First-principles data

When ZnCuS2 (P-4m2) is calculated with PBEsol (remark: doubtful: the cell and its end members may not have kept one structure), the ΔE_mix vs. F-43m ZnS and F-43m CuS is 49.29 meV per atom.